DFT results

PBEsol at r2SCAN's lattice gives the B interstitial in α-quartz O2Si (P3221) (q = -1, point group C1) a B–O bond length at the defect of 1.315 Å.